Computed values

| compound | space group | system | method | remark | result |
|---|---|---|---|---|---|
| InAlO3 | - | 2D form | PBEsol | doubtful | ionization potential 8.0 eV |
| SnSi3C2Ge2 | Amm2 | at 3 GPa | PBEsol | - | lattice constant a 3.768 Å; cell parameter along the b axis 6.311 Å; c-axis length 10.67 Å; density ρ 4.874 g cm⁻³; average nearest-neighbor distance ⟨d_NN⟩ 2.052 Å; distance from silicon to the closest atom in its first coordination shell 1.873 Å |
| NbMo3S8 | P-6m2 | (0001) in-plane biaxial strain of -1.5% | GFN1-xTB (tight binding) | doubtful: it relaxed to a cell whose proportions differ from the given one's by over 8% | computed electronic band gap 0.0 eV |
| LaYRu4Sb4 | C2/m | +0.75% [001] uniaxial strain | RPBE | - | density of states within about 0.2 eV of the Fermi energy 0.471 states/eV per atom |
| ordered SnS0.25Se0.25Te0.5 | C2/m | - | LDA | - | V/N 27 Å³ per atom |
| ordered SrZr0.5Ti0.5O3 | I4/m | - | PBEsol | - | hole effective mass m_h* harmonically averaged over directions 2.091 m_e |
| CuAu-type In0.5Ga0.5As | - | +3% [110] uniaxial strain | PET-OMat-S (machine-learned potential) | - | min. optical phonon freq. at Γ (imag. as negative) 57.28 cm⁻¹ |
| delta-H3AlO3 | - | (001) biaxial strain, ε_∥ = +2%, ε_⊥ = 0 | LDA | - | computed E_g (direct) 5.365 eV |